Simulation summary

Mn replacing Sc at the coincidence-site interface joining the (111) face of Al3Sc to the Si-terminated (111) face of 3C-SiC (Γ = 1/1.16 atoms/nm², 4:13 interface supercell, twisted by 13.9°, SiC lattice strained 4.1% and 4.1%) was studied in r2SCAN (remark: not checked against measurements; an idealized interface, with no sites tried inside the SiC; the conductor would break within itself first; includes a transfer of charge that parted faces wouldn't have), where its energy of segregation to the SiC free surface created by fracture, from a substitutional site in bulk Al3Sc (negative if exothermic) equals 0.75 eV.